First-principles data

## monoclinic K₃BiBr₆ in P2₁/c, No. 14
r2SCAN+rVV10 results
distance to the next valence band: 0.00 eV

## orthorhombic NaLaGa₄S₈ in Fddd, No. 70
DFT-r2SCAN results
distance to the next valence band: 0.00 eV

## orthorhombic CsSrGaS₃ in Cmcm, No. 63
r2SCAN+rVV10 results
distance to the next valence band: 0.00 eV

## trigonal KCoS₂ in P3̄m1, No. 164
DFT-r2SCAN results
distance to the next valence band: 0.04 eV

## triclinic C₁₃H₁₄BClN₄O₄ in P1̄, No. 2
r2SCAN+rVV10 results
distance to the next valence band: 0.00 eV

## monoclinic Ca₂Ge₃O₈ in C2/m, No. 12
DFT-r2SCAN results
distance to the next valence band: 0.15 eV

## cubic Li₆CaCl₈ in Fm3̄m, No. 225
DFT-r2SCAN results
distance to the next valence band: 0.00 eV

## monoclinic CaCr₂O₇ in P2₁, No. 4
DFT-r2SCAN results
distance to the next valence band: 0.00 eV

## orthorhombic FrCaAlF₆ in Imma, No. 74
DFT-r2SCAN results
distance to the next valence band: 0.00 eV

## monoclinic SrRh₂(SeO₃)₄ in P2/m, No. 10
DFT-r2SCAN results
distance to the next valence band: 0.14 eV

## C4H3BrClN3 in P21/c
r2SCAN+rVV10 results
distance to the next valence band: 0.00 eV

## orthorhombic CsLiHfS₃ in Cmcm, No. 63
DFT-r2SCAN results
distance to the next valence band: 0.02 eV

## orthorhombic KTlCu₂Cl₄ in I222, No. 23
r2SCAN+rVV10 results
distance to the next valence band: 0.46 eV

## KLiCuBr3 in C2/m
r2SCAN+rVV10 results
distance to the next valence band: 0.04 eV

## monoclinic CsTlBeF₄ in P2₁/m, No. 11
DFT-r2SCAN results
distance to the next valence band: 0.00 eV

## orthorhombic Bi₂MoO₆ in Pbca, No. 61
DFT-r2SCAN results
distance to the next valence band: 0.00 eV

## BeB2C2 in Pmmn
DFT-r2SCAN results
distance to the next valence band: 0.00 eV

## tetragonal LaZnPO in P4/nmm, No. 129
DFT-r2SCAN results
distance to the next valence band: 0.00 eV

## orthorhombic CoPS in Pbca, No. 61
DFT-r2SCAN results
distance to the next valence band: 0.07 eV

## AgIn4AlSe8 in P-42m
r2SCAN+rVV10 results
distance to the next valence band: 0.00 eV

## orthorhombic Fr₂S₃ in Cmc2₁, No. 36
r2SCAN+rVV10 results
distance to the next valence band: 0.00 eV

## monoclinic Y₄C₇ in P2₁/c, No. 14
DFT-r2SCAN results
distance to the next valence band: 0.05 eV

## CdC4O4·2H2O in P21/c
r2SCAN+rVV10 results
distance to the next valence band: 0.00 eV

## monoclinic Cs₃HoTm₂Se₆ in C2/m, No. 12
r2SCAN+rVV10 results
distance to the next valence band: 0.00 eV